{"compound": "Mo₂W", "space_group": "Cmcm", "method": "r²SCAN", "volume per atom [A^3/atom]": 15.7}
{"compound": "ordered MoGe₀.₅Si₁.₅", "space_group": "P4mm", "method": "HSE", "remark": "without LO-TO splitting", "highest-frequency Γ mode without LO–TO splitting [cm^-1]": 448}
{"compound": "Ga₂Rh₃Mo", "space_group": "P4/mmm", "method": "HSE", "electronic DOS in a window of about ±0.2 eV centered on the Fermi energy [states/eV per atom]": 0.285}
{"compound": "NaLiNb2S4", "space_group": "P-3m1", "method": "optB88-vdW", "calculated lowest direct bandgap [eV]": 1.485}